Computed values

[PBEsol] YHf₂Rh₃ (space group P4/mmm, no. 123): density of electronic states g(E) within roughly 0.2 eV on either side of the Fermi level = 0.825 states/eV per atom, GH = 40.91 GPa, isotropic Young's modulus in the Voigt–Reuss–Hill (VRH) scheme = 112.5 GPa, elastic stiffness c11 = 189.8 GPa, elastic stiffness c12 = 133.6 GPa, elastic stiffness c13 = 123.7 GPa
[BLYP] NiPt₃ (space group Pmmm, no. 47), on the lattice of NiCu3: density of electronic states g(E) within roughly 0.2 eV on either side of the Fermi level = 1.329 states/eV per atom
[optB88-vdW] Sc3N2 (space group P-3m1): density of electronic states g(E) within roughly 0.2 eV on either side of the Fermi level = 0.327 states/eV per atom
[PBEsol] NaFeTiS₄ (space group Cm, no. 8), at 2.5 GPa: density of electronic states g(E) within roughly 0.2 eV on either side of the Fermi level = 0.459 states/eV per atom, spin polarisation near the Fermi level = -70.04 %, largest local spin magnetic moment μ_spin = 0.870 Bohr magnetons